Crystal; Space group; Case; Functional; Remark; Gallium-69 contact hyperfine constant [MHz]; ⁶⁹Ga anisotropic hyperfine parameter b (A∥ = a + 2b) [MHz]
zinc blende GaAs; F4̄3m; palladium substituting for gallium, charge 0, spin 3/2, about Td symmetry, nucleus: Ga with 4 As at 2.45 Å, 8.01 Å from the atom with the most spin, mean of 12 alike; DD-PBE0 on HSE06 geometries; "the ground state is unsure; the isotropic part lacks core polarization"; 5.40; 0.66
wurtzite GaN; -; complex of lithium substituting for gallium and manganese substituting for gallium, charge +1, spin 1/2, about Cs symmetry, nucleus: Ga with 4 N at 1.93 to 1.95 Å, 5.19 Å from the atom with the most spin; HSE06 hybrid DFT; "the ground state is unsure; may not be the lowest state of this charge; may be spin-contaminated; the isotropic part lacks core polarization"; 97.9; -1.09
zinc-blende GaP; F-43m; Mg on Ga's site next to Mg on Ga's site, charge -1, spin 1/2, about C2v symmetry, nucleus: Ga with 4 P at 2.33 to 2.37 Å, 4.47 Å from the atom with the most spin, mean of 4 alike; PBEsol on HSE06 geometries; "probably depends on the cell's size; the isotropic part lacks core polarization"; -11.5; -0.53
monoclinic Ga₂O₃; -; selenium substituting for oxygen, charge +3, spin 1/2, on the O site with 3 Ga at a mean 1.91 Å, about C1 symmetry, nucleus: Ga with 5 O at 1.88 to 2.02 Å and 1 Se at 2.89 Å, 2.89 Å from the atom with the most spin; r²SCAN on HSE06 geometries; "this charge is never the stable one; the isotropic part lacks core polarization; in a test radical the isotropic part was over 25% off the all-electron value"; -16.3; 1.14